Computed values

| formula | case | functional | net IAO charge on the outer-sphere waters [e] |
|---|---|---|---|
| aqueous [MoO2(C9H6NO)(OH)(H2O)] | octahedral, singlet, ligand bound by 1 phenolic O and 1 ring N; ligand, in any protonation state: 8-hydroxyquinolinate | ωB97M-V/SMD//B3LYP-D4 with 12 explicit outer waters | 0.12 |
| aqueous [Ni(C6H12NO4)(H2O)2]⁺ | octahedral, triplet, ligand bound by 2 alcohol OH, 1 amine N and 1 carboxyl O, protonated at coordinated alcohol O ×2; ligand, in any protonation state: bicinate | ωB97M-V/SMD//B3LYP-D4 with 12 explicit outer waters | 0.21 |